Computed values

With PBEsol, we obtain for AgS₂ in Cc, #9 an average distance from S to the nearest atom of 2.069 Å.
Calculations on ZnC₄H₄Se₂S₂ in C2, #5 with r2SCAN yield an average distance from S to the nearest atom of 1.672 Å and an average distance from Se to the nearest atom of 1.841 Å.
With r2SCAN, we obtain for Ag2GaBSe2S2 in C2 an average distance from S to the nearest atom of 1.922 Å and an average distance from Se to the nearest atom of 2.094 Å.
With r2SCAN, we obtain for Ba₂S₄Si in P2₁/m, #11 an average distance from S to the nearest atom of 2.126 Å.